First-principles data

coincidence interface of Al3Sc(111) with N-terminated TiN(111), matched at 1:4 surface cells, rotated by 0°, TiN strained by -3.4% and -3.4% | PBEsol (remark: not checked against measurements; an idealized interface; the partner is strained, as a thick film wouldn't be) | energy per unit area to cleave the Al3Sc just behind its interfacial layer 2.75 J m-2